Calculated properties

transition-state theory on r2SCAN+rVV10 predicts that the reaction HfCp(OMe)3 → C8H13HfO3* + H* (by C-H scission; HfCp(OMe)3 = (cyclopentadienyl)trimethoxohafnium) at a full inhibitor layer of aniline (bound by aniline → C6H6N* + ½ H2; 2.7 per nm²) on clean (110) facet of W (lateral cell area 1.48 nm², under 10 Pa of gas) (remark: not checked against measurements; assumes that the H is carried off; with estimated vibrations) has a log10 of the net rate per site in s⁻¹, ignoring competing reactions (150 °C) of -7.4, a log10 of the net rate per site in s⁻¹, ignoring competing reactions (250 °C) of -7.4 and a log10 of the net rate per site in s⁻¹, ignoring competing reactions (350 °C) of -7.4. transition-state theory on optB88-vdW//r2SCAN+rVV10 gives the reaction Hf(NMe2)4 → C8H23HfN4* + H* (by C-H scission; Hf(NMe2)4 = tetrakis(dimethylamido)hafnium) at a full inhibitor layer of butyltrihydroxysilane (bound by Si(nBu)(OH)3 → SiC4H11O3* + ½ H2; 5.4 per nm²) on clean (111) facet of Cu (lateral cell area 1.48 nm², under 10 Pa of gas) (remark: not checked against measurements; a surface atom is drawn up, over an unknown barrier; from a constrained structure, not a true saddle; the final products' energy is unknown; the reference layer relaxed to a lower form; with estimated vibrations) a log10 of the net rate per site in s⁻¹, ignoring competing reactions (150 °C) of -31.6, a log10 of the net rate per site in s⁻¹, ignoring competing reactions (250 °C) of -26.6 and a log10 of the net rate per site in s⁻¹, ignoring competing reactions (350 °C) of -23.2. transition-state theory on r2SCAN+rVV10 gives the reaction Ru(EtCp)2 → C14H17Ru* + H* (by C-H scission; Ru(EtCp)2 = bis(ethylcyclopentadienyl)ruthenium) at a full inhibitor layer of phenylphosphonic acid (bound by PhPO3H2 → PC6H6O3* + ½ H2; 1.9 per nm²), less one molecule per cell, on clean (0001) facet of Ru (lateral cell area 1.57 nm², under 10 Pa of gas) (remark: not checked against measurements; with estimated vibrations) a log10 of the net rate per site in s⁻¹, ignoring competing reactions (150 °C) of 4.2, a log10 of the net rate per site in s⁻¹, ignoring competing reactions (250 °C) of 4.1 and a log10 of the net rate per site in s⁻¹, ignoring competing reactions (350 °C) of 4.1. transition-state theory on rev-vdW-DF2//r2SCAN+rVV10 gives the reaction Mo(CO)6 → Mo(CO)5* + CO on hydroxylated w-ZnO(0001) with 5.6 bridging OH nm⁻² (lateral cell area 1.08 nm², under 10 Pa of gas) (remark: this method missed its lab check on sticking probabilities; the polar slab has an unscreened field) a log10 of the net rate per site in s⁻¹, ignoring competing reactions (150 °C) of -7.6, a log10 of the net rate per site in s⁻¹, ignoring competing reactions (250 °C) of -6.1, a log10 of the net rate per site in s⁻¹, ignoring competing reactions (350 °C) of -5.1 and a log10 of the net rate per site in s⁻¹, ignoring competing reactions (450 °C) of -4.3. transition-state theory on optB88-vdW//r2SCAN+rVV10 gives the reaction N-H* + MoCp2H2 → N-MoH(C5H5)2* + H2 (MoCp2H2 = bis(cyclopentadienyl)dihydridomolybdenum) at a full inhibitor layer of acetic acid (bound by AcOH + NH2* → C2H3O2* + NH3; 4.3 per nm²), less one molecule per cell, on a-Si<sub>3</sub>N<sub>4</sub> slab terminated by NH<sub>2</sub> (4.3 nm⁻²) and NH (4.3 nm⁻²) (lateral cell area 1.16 nm², under 10 Pa of gas) (remark: not checked against measurements; a structure isn't fully relaxed; from a constrained structure, not a true saddle; its edge-sharing tetrahedra may be unusually reactive; one patch of a glass that a learned potential made; the slab has a lower form; with estimated vibrations) a log10 of the net rate per site in s⁻¹, ignoring competing reactions (150 °C) of -27.8, a log10 of the net rate per site in s⁻¹, ignoring competing reactions (250 °C) of -22.8 and a log10 of the net rate per site in s⁻¹, ignoring competing reactions (350 °C) of -19.4. transition-state theory on r2SCAN+rVV10 predicts that the reaction [C6H5N]H* + InCp → [C6H5N]In* + CpH (InCp = (cyclopentadienyl)indium) at a full inhibitor layer of aniline (bound by aniline → C6H6N* + ½ H2; 2.6 per nm²) on clean (110) facet of Mo (lateral cell area 1.54 nm², under 10 Pa of gas) (remark: not checked against measurements; an unconfirmed saddle; with estimated vibrations) has a log10 of the net rate per site in s⁻¹, ignoring competing reactions (150 °C) of -12.4, a log10 of the net rate per site in s⁻¹, ignoring competing reactions (250 °C) of -10.0 and a log10 of the net rate per site in s⁻¹, ignoring competing reactions (350 °C) of -8.4. transition-state theory on r2SCAN+rVV10 predicts that the reaction [C4H9S]* + MoO2Cl2 → Cl* + [C4H9S]MoO2Cl at a full inhibitor layer of butanethiol (bound by BuSH → C4H9S* + ½ H2; 5.7 per nm²), less one molecule per cell, on clean (111) facet of Ir (lateral cell area 1.59 nm², under 10 Pa of gas) (remark: not checked against measurements; from a constrained structure, not a true saddle; the adsorbed precursor is ionized, so this holds only at about one per cell; the products lie above the transition state; the separated products may be too high; the top may be a constrained point on the way into the layer; with estimated vibrations) has a log10 of the net rate per site in s⁻¹, ignoring competing reactions (250 °C) of -6.7, a log10 of the net rate per site in s⁻¹, ignoring competing reactions (400 °C) of -4.0 and a log10 of the net rate per site in s⁻¹, ignoring competing reactions (550 °C) of -2.2. transition-state theory on rev-vdW-DF2//r2SCAN+rVV10 predicts that the reaction Ru(chd)(CO)3 → Ru(chd)(CO)2* + CO* (Ru(chd)(CO)3 = tricarbonyl(1,3-cyclohexadiene)ruthenium) on bare cubic TaN(100), distorted (1.54 nm² cell, gas at 10 Pa) (remark: this method missed its lab check on sticking probabilities; a structure isn't fully relaxed; its electronic state is in doubt; the ideal slab's distortion is peculiar to this cell; the product can fall back, so it assumes a further step that takes 1 s; the saddle may be that of another motion) has a log10 of the net rate per site in s⁻¹, ignoring competing reactions (150 °C) of -2.4, a log10 of the net rate per site in s⁻¹, ignoring competing reactions (250 °C) of -1.5, a log10 of the net rate per site in s⁻¹, ignoring competing reactions (350 °C) of -1.0 and a log10 of the net rate per site in s⁻¹, ignoring competing reactions (450 °C) of -0.6. transition-state theory on optB88-vdW//r2SCAN+rVV10 predicts that the reaction O-[C5H13O2Si]* + HfCl4 → O-HfCl3* + [C5H13O2Si]Cl* at a full inhibitor layer of trimethoxy(propyl)silane (bound by Si(nPr)(OMe)3 + H* → SiC5H13O2* + CH4O; 2.0 per nm²) on amorphous TiO<sub>2</sub> film surface with an areal OH density of 4.1/nm² (lateral cell area 1.46 nm², under 10 Pa of gas) (remark: not checked against measurements; from a constrained structure, not a true saddle; one patch of a glass that a learned potential made; the product can fall back, so it assumes a further step that takes 1 s; the top may be a constrained point on the way into the layer; with estimated vibrations) has a log10 of the net rate per site in s⁻¹, ignoring competing reactions (250 °C) of -7.2 and a log10 of the net rate per site in s⁻¹, ignoring competing reactions (350 °C) of -7.9. transition-state theory on r2SCAN+rVV10 predicts that the reaction O-[C3H9Si]* + ZrCp(NMe2)3 → O-Zr(C5H5)(NMe2)2* + [C3H9Si]NMe2 (ZrCp(NMe2)3 = (cyclopentadienyl)tris(dimethylamido)zirconium) at a full inhibitor layer of (dimethylamino)trimethylsilane (bound by SiMe3(NMe2) + H* → SiC3H9* + C2H7N; 2.5 per nm²), less one molecule per cell, on amorphous HfO<sub>2</sub> film surface with an areal OH density of 6.7/nm² (lateral cell area 1.19 nm², under 10 Pa of gas) (remark: not checked against measurements; from a constrained structure, not a true saddle; one patch of a glass that a learned potential made; with estimated vibrations) has a log10 of the net rate per site in s⁻¹, ignoring competing reactions (150 °C) of -13.8, a log10 of the net rate per site in s⁻¹, ignoring competing reactions (250 °C) of -12.3 and a log10 of the net rate per site in s⁻¹, ignoring competing reactions (350 °C) of -11.3. transition-state theory on optB88-vdW//r2SCAN+rVV10 predicts that the reaction HfCp(NMe2)3 → Hf(C5H5)(NMe2)2* + NMe2* (HfCp(NMe2)3 = (cyclopentadienyl)tris(dimethylamido)hafnium) on pristine TiC(100) (lateral cell area 1.21 nm², under 10 Pa of gas) (remark: r2SCAN+rVV10 missed its lab check on sticking probabilities; a higher saddle may lie on the way; crowded by its periodic images; the product can fall back, so it assumes a further step that takes 1 s; the saddle covers only part of the step; the saddle may be that of another motion) has a log10 of the net rate per site in s⁻¹, ignoring competing reactions (150 °C) of 0.3, a log10 of the net rate per site in s⁻¹, ignoring competing reactions (250 °C) of -3.6, a log10 of the net rate per site in s⁻¹, ignoring competing reactions (350 °C) of -6.2 and a log10 of the net rate per site in s⁻¹, ignoring competing reactions (450 °C) of -8.0. transition-state theory on HSE06-D3(BJ)//r2SCAN+rVV10 gives the reaction Ru(dmpd)* + H2 → RuH* + Hdmpd on Cu2O(100) with 5.6 bridging OH per nm² (a model of copper's native oxide), carrying the product of O-H* + Ru(dmpd)2 → O-Ru(dmpd)* + Hdmpd (lateral cell area 1.43 nm², under 10 Pa of gas) (remark: not checked against measurements; a bond of the adsorbed molecule is much longer than in the gas; a spin crossing wasn't calculated; the precursor's own reaction is doubtful; the product can fall back, so it assumes a further step that takes 1 s; the reference surface relaxed to a lower form) a log10 of the net rate per site in s⁻¹, ignoring competing reactions (150 °C) of -9.6, a log10 of the net rate per site in s⁻¹, ignoring competing reactions (250 °C) of -9.7, a log10 of the net rate per site in s⁻¹, ignoring competing reactions (350 °C) of -8.4 and a log10 of the net rate per site in s⁻¹, ignoring competing reactions (450 °C) of -5.9. transition-state theory on r2SCAN+rVV10 gives the reaction O-H* + MoO2Cl2 → O-MoO2Cl* + HCl at a full inhibitor layer of (dimethylamino)dimethyl(3,3,3-trifluoropropyl)silane (bound by SiMe2(C2H4CF3)(NMe2) + H* → SiC5H10F3* + C2H7N; 2.1 per nm²), less one molecule per cell, on amorphous SiO<sub>2</sub> film surface with an areal OH density of 4.1/nm² (lateral cell area 1.45 nm², under 10 Pa of gas) (remark: not checked against measurements; one patch of a glass that a learned potential made; the slab has a lower form; with estimated vibrations) a log10 of the net rate per site in s⁻¹, ignoring competing reactions (250 °C) of -1.8, a log10 of the net rate per site in s⁻¹, ignoring competing reactions (400 °C) of -1.8 and a log10 of the net rate per site in s⁻¹, ignoring competing reactions (550 °C) of -1.7. transition-state theory on rev-vdW-DF2//r2SCAN+rVV10 gives the reaction Y(MeCp)3 → C18H20Y* + H* (by C-H scission, on the surface's metal atoms; Y(MeCp)3 = tris(methylcyclopentadienyl)yttrium) at a full inhibitor layer of butanethiol (bound by BuSH → C4H9S* + ½ H2; 5.6 per nm²) on bare TiN(100) (1.78 nm² cell, gas at 10 Pa) (remark: not checked against measurements; from a constrained structure, not a true saddle; its electronic state is in doubt; the final products' energy is unknown; the inhibitors move aside, over an unknown barrier; the reference layer relaxed to a lower form; with estimated vibrations) a log10 of the net rate per site in s⁻¹, ignoring competing reactions (150 °C) of -61.1, a log10 of the net rate per site in s⁻¹, ignoring competing reactions (250 °C) of -49.7 and a log10 of the net rate per site in s⁻¹, ignoring competing reactions (350 °C) of -41.8. transition-state theory on optB88-vdW//r2SCAN+rVV10 gives the reaction O-[C4H12NSi]* + Ru(EtCp)2 → O-Ru(EtCp)* + [C4H12NSi]EtCp (Ru(EtCp)2 = bis(ethylcyclopentadienyl)ruthenium) at a full inhibitor layer of bis(dimethylamino)dimethylsilane (bound by SiMe2(NMe2)2 + H* → SiC4H12N* + C2H7N; 2.0 per nm²) on a-MoO<sub>3</sub> with 4.1 OH/nm² (Mo native oxide model) (lateral cell area 1.46 nm², under 10 Pa of gas) (remark: not checked against measurements; a structure isn't fully relaxed; from a constrained structure, not a true saddle; one patch of a glass that a learned potential made; with estimated vibrations) a log10 of the net rate per site in s⁻¹, ignoring competing reactions (150 °C) of -24.5, a log10 of the net rate per site in s⁻¹, ignoring competing reactions (250 °C) of -19.9 and a log10 of the net rate per site in s⁻¹, ignoring competing reactions (350 °C) of -16.8. transition-state theory on rev-vdW-DF2//r2SCAN+rVV10 gives the reaction MoCl5 → MoCl4* + Cl* at a full inhibitor layer of butanethiol (bound by BuSH → C4H9S* + H*; 4.4 per nm²), less one molecule per cell, on NiSi(010) without adsorbates, in the Pnma convention that takes b as the shortest axis (lateral cell area 1.13 nm², under 10 Pa of gas) (remark: not checked against measurements; an unconfirmed saddle; the product can fall back, so it assumes a further step that takes 1 s; the reference layer relaxed to a lower form; the slab has a lower form; with estimated vibrations) a log10 of the net rate per site in s⁻¹, ignoring competing reactions (250 °C) of -1.7, a log10 of the net rate per site in s⁻¹, ignoring competing reactions (400 °C) of -3.9 and a log10 of the net rate per site in s⁻¹, ignoring competing reactions (550 °C) of -5.7. transition-state theory on optB88-vdW//r2SCAN+rVV10 predicts that the reaction Ru(tmm)(CO)3 → C7H5O3Ru* + H* (by C-H scission, and then H2O leaves to the gas; Ru(tmm)(CO)3 = tricarbonyl(trimethylenemethane)ruthenium) at a full inhibitor layer of (dimethylamino)trimethylsilane (bound by SiMe3(NMe2) + H* → SiC3H9* + C2H7N; 2.8 per nm²) on wurtzite CoO(0001) with 5.7 bridging OH per nm² (a model of native cobalt oxide) (lateral cell area 1.40 nm², under 10 Pa of gas) (remark: not checked against measurements; an unconfirmed saddle; this method nearly closes the oxide's gap; with estimated vibrations) has a log10 of the net rate per site in s⁻¹, ignoring competing reactions (150 °C) of -37.5, a log10 of the net rate per site in s⁻¹, ignoring competing reactions (250 °C) of -29.8 and a log10 of the net rate per site in s⁻¹, ignoring competing reactions (350 °C) of -24.5. transition-state theory on r2SCAN+rVV10 predicts that the reaction GeCl4 → GeCl3* + Cl* (with one of the surface's OH pulled off it and onto the Ge, so that the unit has no bond to the surface) on amorphous Al<sub>2</sub>O<sub>3</sub> film surface with an areal OH density of 7.2/nm² (lateral cell area 1.11 nm², under 10 Pa of gas) (remark: this method missed its lab check on sticking probabilities; a lower path may exist; a product has no bond to the surface, and might desorb; includes a surface proton's move; one patch of a glass that a learned potential made; the product can fall back, so it assumes a further step that takes 1 s; the saddle may be that of another motion; the slab has a lower form; with estimated vibrations) has a log10 of the net rate per site in s⁻¹, ignoring competing reactions (150 °C) of -0.9, a log10 of the net rate per site in s⁻¹, ignoring competing reactions (250 °C) of -3.1, a log10 of the net rate per site in s⁻¹, ignoring competing reactions (350 °C) of -4.8 and a log10 of the net rate per site in s⁻¹, ignoring competing reactions (450 °C) of -6.0. transition-state theory on HSE06-D3(BJ)//r2SCAN+rVV10 gives the reaction O-H* + Ru(EtCp)(dmpd) → O-Ru(dmpd)* + EtCpH (Ru(EtCp)(dmpd) = (2,4-dimethylpentadienyl)(ethylcyclopentadienyl)ruthenium) on hydroxylated monoclinic ZrO<sub>2</sub>(-111) with 4.5 bridging OH nm⁻² (lateral cell area 1.33 nm², under 10 Pa of gas) (remark: r2SCAN+rVV10 missed its lab check on sticking probabilities; crowded by its periodic images) a log10 of the net rate per site in s⁻¹, ignoring competing reactions (150 °C) of -13.8, a log10 of the net rate per site in s⁻¹, ignoring competing reactions (250 °C) of -10.1, a log10 of the net rate per site in s⁻¹, ignoring competing reactions (350 °C) of -7.7 and a log10 of the net rate per site in s⁻¹, ignoring competing reactions (450 °C) of -6.0. transition-state theory on ωB97M-V//r2SCAN+rVV10 gives the reaction Si-H* + Hf(MeCp)2Me(OMe) → Si-OMe* + HfH(MeCp)2Me (Hf(MeCp)2Me(OMe) = methoxo(methyl)bis(methylcyclopentadienyl)hafnium) on 4H-SiC(0001) with 1 ML of H (one atop each surface Si) (lateral cell area 0.98 nm², under 10 Pa of gas) (remark: r2SCAN+rVV10 missed its lab check on sticking probabilities; a lower path may exist; on the hexagonally stacked one of this polytype's two terraces; with estimated vibrations) a log10 of the net rate per site in s⁻¹, ignoring competing reactions (150 °C) of -26.6, a log10 of the net rate per site in s⁻¹, ignoring competing reactions (250 °C) of -22.5, a log10 of the net rate per site in s⁻¹, ignoring competing reactions (350 °C) of -19.7 and a log10 of the net rate per site in s⁻¹, ignoring competing reactions (450 °C) of -17.7. transition-state theory on r2SCAN+rVV10 predicts that the reaction C4H9S* → C4H8 + SH* at a full inhibitor layer of butanethiol (bound by BuSH → C4H9S* + H*; 3.6 per nm²) on bare CoSi2(111), ending in a Si-Co-Si trilayer (1.10 nm² cell) (remark: this method missed its lab check on layers' densities and losses; a higher saddle may lie on the way; a structure isn't fully relaxed; the loss may only thin the layer) has a log10 of the net rate per site in s⁻¹, ignoring competing reactions (150 °C) of -5.3, a log10 of the net rate per site in s⁻¹, ignoring competing reactions (250 °C) of -1.6, a log10 of the net rate per site in s⁻¹, ignoring competing reactions (350 °C) of 0.9 and a log10 of the net rate per site in s⁻¹, ignoring competing reactions (450 °C) of 2.6. transition-state theory on optB88-vdW//r2SCAN+rVV10 gives the reaction MoO2Cl2 → MoOCl2* + O* at a full inhibitor layer of aniline (bound by aniline → C6H6N* + ½ H2; 3.0 per nm²) on clean (111) facet of Rh (lateral cell area 0.99 nm², under 10 Pa of gas) (remark: not checked against measurements; an unconfirmed saddle; its electronic state is in doubt; r2SCAN+rVV10's magnetism here may be an artefact; the product can fall back, so it assumes a further step that takes 1 s; with estimated vibrations) a log10 of the net rate per site in s⁻¹, ignoring competing reactions (250 °C) of -12.0, a log10 of the net rate per site in s⁻¹, ignoring competing reactions (400 °C) of -12.3 and a log10 of the net rate per site in s⁻¹, ignoring competing reactions (550 °C) of -12.4. transition-state theory on optB88-vdW//r2SCAN+rVV10 predicts that the reaction MoO2Cl2 → MoO2Cl* + Cl* at a full inhibitor layer of aniline (bound by aniline → C6H6N* + ½ H2; 3.4 per nm²), less one molecule per cell, on bare WC(0001), ending in W (0.88 nm² cell, gas at 10 Pa) (remark: not checked against measurements; an upper limit; the layer has a lower form; with estimated vibrations) has a log10 of the net rate per site in s⁻¹, ignoring competing reactions (250 °C) of 4.2, a log10 of the net rate per site in s⁻¹, ignoring competing reactions (400 °C) of 4.2 and a log10 of the net rate per site in s⁻¹, ignoring competing reactions (550 °C) of 4.1. transition-state theory on rev-vdW-DF2//r2SCAN+rVV10 gives the reaction Si-H* + MoF6 → Si-F* + MoHF5 on H-terminated Si<sub>0.5</sub>Ge<sub>0.5</sub>(100)-(2×1) (one H per dimer atom) (lateral cell area 1.22 nm², under 10 Pa of gas) (remark: this method missed its lab check on sticking probabilities; an electron probably moves on adsorption; one random arrangement of the alloy; the path was followed in a higher electronic state) a log10 of the net rate per site in s⁻¹, ignoring competing reactions (150 °C) of -4.7, a log10 of the net rate per site in s⁻¹, ignoring competing reactions (250 °C) of -3.8, a log10 of the net rate per site in s⁻¹, ignoring competing reactions (350 °C) of -3.2 and a log10 of the net rate per site in s⁻¹, ignoring competing reactions (450 °C) of -2.7. transition-state theory on rev-vdW-DF2//r2SCAN+rVV10 gives the reaction MoCl5 → MoCl4* + Cl* at a full inhibitor layer of aniline (bound by aniline + OH* → C6H6N* + H2O; 3.3 per nm²) on hydroxylated hexagonal La<sub>2</sub>O<sub>3</sub>(0001) (10.0 OH/nm²) (lateral cell area 1.20 nm², under 10 Pa of gas) (remark: not checked against measurements; a higher saddle may lie on the way; a surface atom is drawn up, over an unknown barrier; an unconfirmed saddle; other bonds change too; the adsorbed precursor is ionized, so this holds only at about one per cell; the inhibitors move aside, over an unknown barrier; the product can fall back, so it assumes a further step that takes 1 s; the slab has a lower form; the surface has many forms, and lower ones may exist; with estimated vibrations) a log10 of the net rate per site in s⁻¹, ignoring competing reactions (250 °C) of -9.8, a log10 of the net rate per site in s⁻¹, ignoring competing reactions (400 °C) of -10.7 and a log10 of the net rate per site in s⁻¹, ignoring competing reactions (550 °C) of -11.2.